Simulation summary

We ran DFT (PBEsol) on MgHg₂Te₃ (P-3m1) and found that its density of states within about 0.2 eV of the Fermi level is 0.540 states/eV per atom.
When Cd₃Sn₂Te₅ (R-3m) is calculated with DFT (PBEsol), the density of states within about 0.2 eV of the Fermi level is 0.228 states/eV per atom.
We ran vdW-DF3-opt1 on Mo2Si (P-31m) (+1.5% biaxial strain in the (0001) plane) and found that its density of states within about 0.2 eV of the Fermi level is 0.463 states/eV per atom.
We ran optB86b-vdW on Al4MnCu (P4/mmm) (on the lattice of Ti4MnCu) and found that its density of states within about 0.2 eV of the Fermi level is 0.637 states/eV per atom, its spin polarisation near the Fermi level is -33.11 % and its largest spin moment on one atom is 1.590 μB.